{"compound": "platinum cluster (n = 4) on a monolayer WSe₂ support", "system": "most stable configuration found, no reaction with the surface", "method": "rev-vdW-DF2", "remark": "the same calculation in r2SCAN+rVV10 missed its lab check; the program warned about an electronic state", "energy required to detach a single atom from the cluster onto the bare surface as an isolated adatom [eV]": 1.94, "Eb/n relative to isolated gas-phase atoms (positive = bound) [eV]": 3.73}
{"compound": "overlayer of SiH on Si-terminated MnP-type RhSi(011) (axes b < a < c)", "system": "1.58 nm² of surface per periodic cell", "method": "r2SCAN+rVV10//rev-vdW-DF2", "remark": "not checked against measurements", "integral formation energy per adsorbate at 13.3 nm⁻², SiH₄(g)/H₂(g) references [eV]": -0.35}
{"compound": "the gas-phase ion-pair formation e⁻ + BHF → BF⁺ + H⁻ + e⁻", "method": "CCSD(T)//ωB97X-D3(BJ)", "remark": "not checked against measurements", "thermochemical threshold Eth(0 K) [eV]": 12.34}
{"compound": "gas-phase silylation TS for GaF₃ + SiH₄ → Ga(SiH₃)F₂ + HF", "system": "singlet reaction channel", "method": "ωB97X-D3(BJ)", "r_Ga–F (breaking bond) [angstrom]": 1.94, "MBO of the breaking Ga–F bond": 0.55, "r_H–Si (breaking bond) [angstrom]": 1.88, "MBO of the breaking H–Si bond": 0.39, "r_Ga–Si (forming bond) [angstrom]": 2.56, "Mayer bond order (MBO) of the Ga–Si bond being formed": 0.55}
{"compound": "amorphous HfO₂ with 6.7×10¹⁴ OH/cm²", "system": "reaction AsH3 → AsH2* + H* (with the H going to the surface's O), 1.19 nm² supercell, gas pressure 10 Pa", "method": "transition-state theory on ωB97M-V//r2SCAN+rVV10", "remark": "r2SCAN+rVV10 missed its lab check on sticking probabilities; one patch of a glass that a learned potential made; other bonds change too", "Arrhenius parameter Ea for the rate constant from the adsorbed state at 250 °C [eV]": 0.93, "log10 of the rate constant from the adsorbed state in s⁻¹ at 250 °C": 2.8, "log10(k_−1/s⁻¹) for the reverse step at 250 °C": 11.5, "log10 of the forward turnover frequency in s⁻¹ at 250 °C, neglecting the reverse reaction": -3.0}
{"compound": "ordered Hf₀.₅Zr₀.₅O₂", "space_group": "Pc", "system": "interstitial H, polar orthorhombic phase, Hf and Zr in alternate (001) planes, charge +1, C1 symmetry, local vibrational mode: the 2nd highest of 3, a bend or wag of H across its bond to O", "method": "DFT (r2SCAN)", "change in harmonic vibrational frequency on ¹⁸O labelling of one ¹⁶O lying 0.97 Å from the H of the defect [1/cm]": -2.5}
{"compound": "C₂H₄ adsorbed on Si-terminated t-WSi₂(112)", "method": "RPBE//rev-vdW-DF2", "remark": "the same calculation in rev-vdW-DF2 missed its lab check", "adsorption energy E_ads (negative = bound) [eV]": -0.78, "formation energy (reference species: CH₄(g), H₂(g)) [eV]": 1.64}
{"compound": "4H-silicon carbide", "system": "Rh substitutional on C, 4H, C(k) site, q = +1, defect concentration 1×10²⁰ cm⁻³, free-carrier scattering neglected", "method": "r2SCAN + T-matrix and Boltzmann transport", "remark": "this method missed its lab check on dopants that give free carriers; the defect's scattering is probably a little low", "mean phonon-defect scattering rate τ⁻¹ at a frequency of 2 THz [ns⁻¹]": 15, "mean phonon-defect scattering rate τ⁻¹ at a frequency of 3 THz [ns⁻¹]": 22, "mean phonon-defect scattering rate τ⁻¹ at a frequency of 4 THz [ns⁻¹]": 320, "mean phonon-defect scattering rate τ⁻¹ at a frequency of 6 THz [ns⁻¹]": 68, "mean phonon-defect scattering rate τ⁻¹ at a frequency of 8 THz [ns⁻¹]": 120, "mean phonon-defect scattering rate τ⁻¹ at a frequency of 12 THz [ns⁻¹]": 160}
{"compound": "aqueous [VOCl(H2O)4]⁺", "system": "octahedral, doublet", "method": "ωB97M-V/SMD//B3LYP-D4 with 12 explicit outer waters", "total IAO charge on the outer water molecules [e]": 0.54}
{"compound": "the reaction MoI4(g) + 1/2 Si2H6(g) → Mo(s) + SiI4(g) + 3/2 H2(g)", "method": "ωB97M-V with measured sublimation enthalpies", "remark": "this method missed its lab check", "enthalpy of reaction at 298 K [eV]": -2.95}
{"compound": "tBuCOOH adsorbed on amorphous Al2O3 with 7.2 OH per nm²", "system": "adsorbed as the whole molecule, 0.90 per square nanometre", "method": "ωB97M-V//r2SCAN+rVV10", "remark": "not checked against measurements; one small patch, and a learned potential made the glass; the surface is metastable, as it has a lower form", "adsorption energy (negative if bound) [eV]": -1.53}
{"compound": "amorphous In-Ga-Zn-O (In:Ga:Zn = 4:2:3)", "system": "Ga atom (bonded to 4 O; 2.36 Å from the defect) at interstitial H (charge +1; as a hydroxyl; nearest metals Ga at 2.4 Å, In at 2.7 Å, Ga at 2.8 Å, In at 2.8 Å and In at 2.8 Å)", "method": "LAK on r2SCAN geometries", "remark": "such values missed their lab check; a learned potential made the glass", "nuclear quadrupole coupling constant C_Q of ⁷¹Ga [MHz]": -18.2}
{"compound": "clean Ru(0001) surface", "system": "reaction Ru(EtCp)2 → C14H17Ru* + H* (by C-H scission; Ru(EtCp)2 = bis(ethylcyclopentadienyl)ruthenium) at a full inhibitor layer of 1,3-dimethylimidazol-2-ylidene (bound by IMe → C5H7N2* + ½ H2; 3.8 per nm²), cell footprint 1.57 nm²", "method": "r2SCAN+rVV10", "C–H distance between the reacting atoms in the transition state [angstrom]": 1.69, "H–Ru distance between the reacting atoms in the transition state [angstrom]": 1.73, "C–Ru distance between the reacting atoms in the transition state [angstrom]": 2.42}
{"compound": "gaseous RhO2⁻", "system": "singlet, anion of: rhodium dioxide", "method": "ωB97M-V//ωB97X-D3(BJ)", "singlet–triplet splitting ΔEST (triplet minus singlet, no ZPE) [eV]": 0.28}
{"compound": "gaseous HfCl4(AsH3)", "system": "name: (arsine)tetrachlorohafnium", "method": "binary-encounter-Bethe (BEB) theory on Hartree-Fock orbitals with an ωB97M-V threshold", "remark": "not checked against measurements; Hartree-Fock's electronic state may differ from DFT's", "total electron impact ionisation cross-section at 100 eV [Å²]": 19.2, "total electron impact ionisation cross-section at 200 eV [Å²]": 14.9, "total electron impact ionisation cross-section at 500 eV [Å²]": 8.53, "total electron impact ionisation cross-section at 1000 eV [Å²]": 5.12}
{"compound": "Al-terminated θ-CuAl2(100) under a thin melt-quenched Al2O3 layer", "system": "overlayer of 52 atoms/nm², averaged over 2 samples, substrate cut with its top layer 1.09 Å above the next (Al) layer, surface cell area 115 Å²", "method": "DFT (r2SCAN)", "remark": "a learned potential made the layer; the bare face reconstructs in this cell", "mean Al–Al bond distance between adsorbed atoms and the substrate [angstrom]": 2.77, "average Al–O bond length between deposited atoms and the substrate [angstrom]": 1.83}
{"compound": "Zn-doped monoclinic Hf₀.₅Zr₀.₅O₂ (P21/c) with Zn on 3.12% of cation sites and charge-compensating vacancies on 1.56% of O sites", "system": "epitaxial constraint: polar phase (001), biaxial strain 0%, orientation of lowest energy for this phase, 1 SQS, Zr₁₆Hf₁₅ZnO₆₃", "method": "DFT (r2SCAN)", "remark": "not checked against measurements", "calculated band-gap energy (counting any defect levels) [eV]": 4.3}
{"compound": "amorphous In-Ga-Zn-O (In:Ga:Zn = 5:1:3)", "system": "O atom (bonded to 3 In and 1 Zn; 2.75 Å from the defect) at an O vacancy holding two H (charge 0; as two H on metals; the missing O was bonded to 3 In and 1 Zn; nearest metals In at 2.0 Å, In at 2.5 Å, Zn at 2.5 Å, In at 2.7 Å and In at 2.8 Å)", "method": "DFT (r2SCAN)", "remark": "not checked against measurements; a learned potential made the glass; includes a lasting rearrangement of the glass; with the core hole its sign may differ", "O 1s BE shift (initial state only) vs. mean O BE of the defect-free film [eV]": 0.16, "initial-state O 1s core-level binding energy shift relative to the same atom in the defect-free structure [eV]": 0.28}
{"compound": "β-Si₃N₄(0001) surface with 6.0 NH₂ and 6.0 NH groups per nm²", "system": "adsorbed product of the step Hf-N-H* + AlMe3 → Hf-N-AlMe2* + CH4 (earlier: HfCl4 binds at N-H and loses Cl as HCl, then NH3 replaces the grafted group's Cl with NH2, releasing HCl (three times)), coverage = 0.67/nm2", "method": "r2SCAN on r2SCAN+rVV10 geometries", "remark": "the product may have lower forms", "adsorbate-induced vacuum level shift relative to the adsorbate-free surface [eV]": 1.06}
{"compound": "Cl-covered Si₀.₅Ge₀.₅(100)-(2×1) in which both atoms of every dimer carry one Cl each", "system": "BCl3 adsorbed, cell footprint 1.22 nm²", "method": "transition-state theory on optB88-vdW//r2SCAN+rVV10", "remark": "not checked against measurements; one random arrangement of the alloy", "150 °C rate constant for desorption as the intact molecule, as log10(k/s⁻¹)": 12.5}
{"compound": "cubic BAs", "space_group": "F-43m", "system": "Si on As's site, charge -1", "method": "DFT (r2SCAN)", "remark": "such values missed their lab check", "ΔEB(As 3d) relative to the perfect crystal (initial state, mean of 12 atoms 3.4 Å from the defect centre) [eV]": -0.45}
{"compound": "(110) surface of niobium carrying 4.9 Cl per nm² on the terrace", "system": "etch step *NbCl2 + *Cl → NbCl3(g) (the Nb is an adatom, and takes Cl from the terrace), simulation cell with a 1.23 nm² cross-section parallel to the surface", "method": "r2SCAN+rVV10", "remark": "not checked against measurements; the saddle may be that of another motion", "barrier height [eV]": 0.57, "energy barrier of the back reaction from the adsorbed products [eV]": 0.43}
{"compound": "gaseous InMe(NMe2)⁺", "system": "cation of: (dimethylamido)(methyl)indium", "method": "ωB97M-V//ωB97X-D3(BJ)", "multiplicity of the most stable spin state": 1}
{"compound": "cleavage of the Si–O bond by HF in water for the SiF₃-OSi(OH)₃ cluster model of SiO₂", "system": "3 additional explicit water molecules, 1 M etchant, associative mechanism", "method": "r2SCAN-D4/SMD//B3LYP-D4", "remark": "this method missed its lab check; in ωB97M-V/SMD it lies below a neighboring minimum, so is no barrier from that side", "ΔG‡ for H transfer via TS3 measured from the separated reactants at 25 °C [kJ mol⁻¹]": -5.1}
{"compound": "CH2CCHC adsorbed on Si-terminated PtSi(011) (axes b < a < c)", "method": "rev-vdW-DF2", "remark": "this method missed its lab check", "formation energy (reference species: CH₄(g), H₂(g)) [eV]": 5.64}
{"compound": "cubic zinc(II) selenide", "system": "interstitial Ti", "method": "DFT (r2SCAN)", "remark": "the spin is unsure; a lower state may be missing", "number of unpaired electrons (q = +4)": 0.0, "number of unpaired electrons (q = +3)": 1, "number of unpaired electrons (q = +2)": 2, "number of unpaired electrons (q = +1)": 3, "μ_Ti in the PAW sphere at defect charge state q = +3 [Bohr magnetons]": 0.88, "μ_Ti in the PAW sphere at defect charge state q = +2 [Bohr magnetons]": 1.54}
{"compound": "CH₃CH₂CH₂CH₃* dissociation to CH₃CH₂CH₂CH₂* + H* at the (111) surface of rhodium", "method": "RPBE//rev-vdW-DF2", "remark": "not checked against measurements", "ΔE of reaction with adsorbates at infinite separation [eV]": 0.37}
{"compound": "the reaction BN(CH3)2* → N(CH3)2* + B* on W(110)", "method": "RPBE//rev-vdW-DF2", "remark": "not checked against measurements", "ΔE of reaction with adsorbates at infinite separation [eV]": 0.60}
{"compound": "the gas-phase ligand exchange AlCl3 + Si2H6 → AlHCl2 + SiH3SiH2Cl", "method": "transition-state theory with Eckart tunneling on PW6B95-D3(BJ)//ωB97X-D3(BJ)", "remark": "not checked against measurements", "common logarithm of the high-pressure limiting rate coefficient in cm³ molecule⁻¹ s⁻¹ at 100 °C": -21.9, "common logarithm of the high-pressure limiting rate coefficient in cm³ molecule⁻¹ s⁻¹ at 200 °C": -20.3, "common logarithm of the high-pressure limiting rate coefficient in cm³ molecule⁻¹ s⁻¹ at 300 °C": -19.2, "common logarithm of the high-pressure limiting rate coefficient in cm³ molecule⁻¹ s⁻¹ at 400 °C": -18.4}
{"compound": "O vacancy with added F near the interface of Al2O3 on Al0.25Ga0.75N(0001)", "system": "depth 0.8 Å in a-Al₂O₃ from interface 1 with the Ga face (0001) of Al₀.₂₅Ga₀.₇₅N", "method": "HISS", "remark": "one site in one model; a nearby site is lower; a lower state of another sort isn't counted; a lower structure may be missing; not checked against measurements", "binding energy (BE) relative to gas-phase atomic F (EF − E_VBM = 0 in Al₀.₂₅Ga₀.₇₅N, positive means bound) [eV]": 3.76, "binding energy with respect to free atomic fluorine for a mid-gap Fermi level in Al₀.₂₅Ga₀.₇₅N (positive means favourable) [eV]": 6.05}
{"compound": "the gas-phase dissociative electron attachment e⁻ + WO2(NMe2) → WO2 + NMe2⁻", "method": "PBE0-D3(BJ)//ωB97X-D3(BJ)", "remark": "not checked against measurements", "thermochemical threshold Eth(0 K) [eV]": 3.90}
{"compound": "process H₂O₂ + In(OH)₂(PH₂)(H₂O) → H₂O + In(OH)₂(OPH₂)(H₂O) in the aqueous phase", "system": "un-ionized molecules at 1 M in pure water, without explicit solvation", "method": "PBE0-D3(BJ)/SMD//B3LYP-D4", "remark": "checked against only a few measurements", "reaction Gibbs energy ΔrG at 25 °C [kJ mol⁻¹]": -282.3}